Simulation summary

transition-state theory on r2SCAN+rVV10 gives HfCl4 adsorbed on a full inhibitor layer of methanethiol (bound by MeSH + OH* → CH3S* + H2O; 3.3 per nm²) on amorphous HfO₂ surface with an OH density of 6.7 nm⁻² (1.19 nm² supercell) (remark: not checked against measurements; one patch of a glass that a learned potential made; with estimated vibrations) an Arrhenius activation energy of molecular desorption at 250 °C of 1.48 eV, a log10 A (s⁻¹), molecular desorption, 250 °C of 17.7, a common logarithm of k_des in s⁻¹ for the molecularly adsorbed species leaving intact at 150 °C of 0.0, a common logarithm of k_des in s⁻¹ for the molecularly adsorbed species leaving intact at 250 °C of 3.4 and a common logarithm of k_des in s⁻¹ for the molecularly adsorbed species leaving intact at 350 °C of 5.7.

transition-state theory on rev-vdW-DF2//r2SCAN+rVV10 predicts that hydridodimethylaluminium adsorbed on a full inhibitor layer of (dimethylamino)trimethylsilane (bound by SiMe3(NMe2) + H* → SiC3H9* + C2H7N; 2.8 per nm²), less one molecule per cell, on amorphous SiO2 with 4.1 OH per nm² (1.45 nm² cell) (remark: not checked against measurements; one patch of a glass that a learned potential made; the slab has a lower form; with estimated vibrations) has an Arrhenius activation energy of molecular desorption at 250 °C of 0.78 eV, a common logarithm of k_des in s⁻¹ for the molecularly adsorbed species leaving intact at 150 °C of 9.7, a common logarithm of k_des in s⁻¹ for the molecularly adsorbed species leaving intact at 250 °C of 11.4 and a common logarithm of k_des in s⁻¹ for the molecularly adsorbed species leaving intact at 350 °C of 12.6.

transition-state theory on optB88-vdW//r2SCAN+rVV10 predicts that bis(ethylcyclopentadienyl)ruthenium adsorbed on a full inhibitor layer of butylphosphonic acid (bound by BuPO3H2 + OH* → PC4H10O3* + H2O; 3.4 per nm²) on amorphous MoO3 with 4.1 OH per nm² (a model of molybdenum's native oxide) (1.46 nm² cell) (remark: not checked against measurements; one patch of a glass that a learned potential made; with estimated vibrations) has an Arrhenius activation energy of molecular desorption at 250 °C of 0.84 eV, a common logarithm of k_des in s⁻¹ for the molecularly adsorbed species leaving intact at 150 °C of 8.2, a common logarithm of k_des in s⁻¹ for the molecularly adsorbed species leaving intact at 250 °C of 10.2 and a common logarithm of k_des in s⁻¹ for the molecularly adsorbed species leaving intact at 350 °C of 11.4.

transition-state theory on optB88-vdW//r2SCAN+rVV10 predicts that HfCl4 adsorbed on RuO₂ (110), bare (1.18 nm² supercell) (remark: not checked against measurements; its electronic state is in doubt; r2SCAN+rVV10's magnetism here may be an artefact) has an Arrhenius activation energy of molecular desorption at 250 °C of 3.13 eV, a common logarithm of k_des in s⁻¹ for the molecularly adsorbed species leaving intact at 150 °C of -19.6, a common logarithm of k_des in s⁻¹ for the molecularly adsorbed species leaving intact at 250 °C of -12.4, a common logarithm of k_des in s⁻¹ for the molecularly adsorbed species leaving intact at 350 °C of -7.6 and a common logarithm of k_des in s⁻¹ for the molecularly adsorbed species leaving intact at 450 °C of -4.1.